{"formula": "monoclinic Sr-La-Ni-Ru compound Sr2La4Ni7Ru5", "sg": "#12", "xc": "DFT (r2SCAN)", "shear modulus [GPa]": 30, "Young's modulus [GPa]": 83}